compound, space group, system, functional, remark, result, measured
Nb8CN7, P-3m1, +1.5% shear strain between [1-100] and [0001], PET-OMat-S (machine-learned potential), -, strain energy 1.130 meV/atom; shear stress σs 2.299 GPa, -
LaBiGa2O6, P4/mmm, at 6 GPa, GGA-PBE, -, unit cell dimension a 3.870 Å; lattice parameter c 7.728 Å; crystal density 8.370 g cm⁻³; average nearest-neighbor distance ⟨dNN⟩ 2.092 Å; shortest Ga–X distance (X in the first shell) 1.923 Å; maximum first-shell Ga–neighbour separation r_max 1.941 Å, -
h-yttrium orthoferrite, P6₃/mmc, "biaxial ε∥ = +4.5%, (0001) plane", DFT-LDA, not the ground state, density of states within about 0.2 eV of the Fermi energy 0.702 states/eV per atom; spin polarisation near the Fermi level -63.36 %; largest local magnetic moment (spin contribution) 2.926 μ_B, -
Zr₂Au₃In₃, Amm2, -, GGA-PBEsol, -, density of states within about 0.2 eV of the Fermi energy 0.539 states/eV per atom, -
Al₆Se₇, P2₁/m, -, SevenNet-0 (machine-learned potential), -, ΔHf -0.63 eV atom⁻¹, -
Li₂BiNbO₆, P4/m, external pressure of 8 GPa, r2SCAN+SOC, -, V/N 11.4 Å3/atom, -
4Hc-tantalum diselenide, -, -, r2SCAN+D3(BJ), doubtful, density of states within about 0.4 eV of the Fermi energy 0.623 states/eV per atom, -
YAl₄N₅, I4/m, -, PET-OMAD-S (machine-learned potential), -, ΔHf -1.28 eV atom⁻¹, -
As₂STe₂, R3m, -, HSE06@PBE, -, calculated E_gap 0.50 eV, -
magnesite (magnesium carbonate), -, -, GGA-PBEsol, -, unit cell dimension a 4.648 Å; lattice parameter c 14.88 Å; crystal density 3.016 g cm⁻³; average nearest-neighbor distance ⟨dNN⟩ 1.454 Å, "a = 4.633, c = 15.016 Å (magnesite), density 3 g/cm³ (magnesite)"
CaPbZr₂O₆, Pmm2, -, MACE-MPA-0 (machine-learned potential), without LO-TO splitting, highest-frequency Γ mode without LO–TO splitting 713 cm-1, -
Pb₃CdTe₄, R-3m, -, GGA-PBEsol, -, frequency of the lowest Γ-point optical mode (negative values denote imaginary frequencies) 40.33 cm-1, -